DFT results

Compound, Symmetry, System, Functional, Remark, Result
Sr3GaO, "Imma, #74", -, r2SCAN, -, magnetic moment 0.00 μB/atom
NaGeSiN3, P21, -, r2SCAN+rVV10, -, bulk modulus 177 GPa
orthorhombic beryllium silicon nitride, -, Ne_{i}, "r2SCAN, against HSE06's band edges", -, "defect's donor level, below the conduction-band bottom 5.01 eV; defect's deepest level, from the nearer band edge 1.49 eV"
K15Ga7Al8O28(NH2)F3, "P1, #1", -, "derived from HSE06, and from the study of self-trapping (r2SCAN, with the carrier's self-interaction removed), with any spin-orbit correction", -, "computed band gap, with any spin-orbit shift, less the depth of the self-trapped hole's level 2.25 eV"
Pt2GaGeSe8, "P2/m, #10", -, r2SCAN, -, computed band gap 0.00 eV
zircon-type scandium orthoarsenate, -, -, G0W0 with spin-orbit coupling, -, computed band gap 6.92 eV
La4SnSb2, I-42d, -, r2SCAN, -, bulk modulus 53 GPa
Pt2Ti13N12, "R-3m, #166", -, r2SCAN, -, bulk modulus 277 GPa
Zr5Cd2B8Bi, "P3m1, #156", -, r2SCAN, -, magnetic moment 0.00 μB/atom
Li2Mo3Se4, "R-3, #148", -, r2SCAN, -, formation energy -0.88 eV/atom
ordered Ba2Zr0.75Ti0.25Se0.5S3.5, "C2/m, #12", -, vdW-DF3-opt2, -, magnetic moment 0.00 μB/atom
RbBa2Pt8(010) surface, "Cm, #8", -, r2SCAN, -, surface energy 1.11 J/m2
CsPd3Se3, Fmmm, -, r2SCAN, -, magnetic moment 0.00 μB/atom
Li20Al4H7F25, R3, -, r2SCAN, -, shear modulus 30 GPa; Young's modulus 75 GPa
BaLu2Te4, "Pnma, #62", -, "the study of doping limits (r2SCAN+rVV10, against HSE06's band edges)", -, p-type doping limit above the valence-band top -0.67 eV; n-type doping limit below the conduction-band bottom -0.96 eV
WRu2Ir, "Pmm2, #25", -, "r2SCAN, from the Fermi surface", -, mean plasma frequency 6.27 eV
FeWN2, "P63/mmc, #194", elements: metals, r2SCAN, -, energy of the cheapest swap of two unlike atoms 2.55 eV
ZrNb2O7, "C2/c, #15", -, r2SCAN, -, shear modulus 68 GPa; Young's modulus 175 GPa
Gd2ThSiO4N2(221) surface, "Cmc21, #36", -, r2SCAN, may be polar, surface energy 1.32 J/m2
WCoP, "Pnma, #62", -, r2SCAN+rVV10, -, density 12.77 g/cm³; energy above competing phases -7 meV/atom; cohesive energy 6.04 eV/atom; states at Fermi level 0.38 per eV per atom
YScIr2, "Fm-3m, #225", -, r2SCAN, -, density 11.77 g/cm³; energy above competing phases 61 meV/atom; cohesive energy 6.53 eV/atom; states at Fermi level 0.32 per eV per atom
NdTeF, "P4/nmm, #129", -, r2SCAN+rVV10, -, density 7.28 g/cm³; energy above competing phases 35 meV/atom
quartz-type BAsO4, P3121, (10-12) surface, r2SCAN, with the NH3 split, adsorption energy of NH3 on a metal or metalloid ion -2.23 eV
molybdenum sulfoselenide, "P3m1, #156", -, DD-r2SCANH with spin-orbit coupling, -, excess of the least direct gap over the band gap by DD-r2SCANH 0.66 eV
ordered In7Hf3.5Zr6.5N15, "Pm, #6", -, r2SCAN, -, formation energy -1.31 eV/atom
manganese(IV) oxide, "Fd-3m, #227", -, r2SCAN+U, -, shear modulus 75 GPa; Young's modulus 185 GPa
Ca3V17O20, "C2/m, #12", -, r2SCAN+U, -, bulk modulus 174 GPa
La3Ni3Sb4, "I-43d, #220", -, r2SCAN, -, volume 23.3 Å³/atom
PbCu2O4, I41/a, -, r2SCAN, -, volume 11.9 Å³/atom
Pt5GaAs, "P4/mmm, #123", -, r2SCAN, -, magnetic moment 0.00 μB/atom
V6Ni16Si7, Fm-3m, (110) surface, r2SCAN, -, surface energy 2.24 J/m2
Mn2As2O7, C2/c, -, r2SCAN+U, -, shear modulus 42 GPa; Young's modulus 112 GPa